Calculated properties

Formula & Space group & Method & Result \\
\hline
Ti$_{5}$MoPt$_{4}$ & P4/mmm, No. 123 & DFT (r2SCAN) & Ti 3d orbital occupancy per atom 2.8; centre of gravity of the occupied Ti 3d states with respect to the Fermi energy -2.34 eV; Mo 4d orbital occupancy per atom 5.5; centre of gravity of the occupied Mo 4d states with respect to the Fermi energy -1.77 eV; Pt 5d orbital occupancy per atom 8.9; centre of gravity of the occupied Pt 5d states with respect to the Fermi energy -4.29 eV \\
SrNiPdAs$_{2}$ & I4/mmm, No. 139 & DFT (r2SCAN) & ε″ (interband, 3 eV) 9.3; ε″ (interband, 5 eV) 6.9 \\
Rb$_{4}$AgZn$_{3}$F$_{12}$ & Im-3m, No. 229 & DFT (r2SCAN) & absorption cross section per unit volume of a small sphere in water from 400 to 700 nm 3.5 μm²/μm³; absorption cross section per unit volume of a small sphere in water from 700 to 1350 nm 3.8 μm²/μm³ \\
ZnF$_{2}$ (zinc fluoride) & Cmce, No. 64 & r²SCAN+rVV10 & average electron effective mass 0.50 m₀ \\
ThCo$_{9}$Si$_{2}$ & I4$_{1}$/amd, No. 141 & DFT (r2SCAN) & E$_{f}$ -0.23 eV atom⁻¹ \\
Rb2ZnCl4 & Pnma & r²SCAN + spin-orbit coupling & valence-band spin splitting 0.00 meV; spin-splitting parameter α of the valence band 0.00 eV Å; energy separation of the spin-split conduction bands 0.00 meV; spin-splitting strength α in the conduction band 0.00 eV Å \\
K2ScUSe4 & P2/m & r²SCAN+rVV10 & K 3p orbital occupancy per atom 6.0; centre of gravity of the occupied K 3p states with respect to the Fermi energy -15.30 eV; Sc 3d orbital occupancy per atom 1.6; U 6d orbital occupancy per atom 2.1; U 5f orbital occupancy per atom 3.1; centre of gravity of the occupied U 5f states with respect to the Fermi energy -0.80 eV \\
YIrPO & P4/nmm, No. 129 & DFT (r2SCAN) & Y 4d orbital occupancy per atom 1.4; centre of gravity of the occupied Y 4d states with respect to the Fermi energy -5.06 eV; Ir 5d orbital occupancy per atom 7.8; centre of gravity of the occupied Ir 5d states with respect to the Fermi energy -4.52 eV; P 3p orbital occupancy per atom 3.5; centre of gravity of the occupied P 3p states with respect to the Fermi energy -5.52 eV \\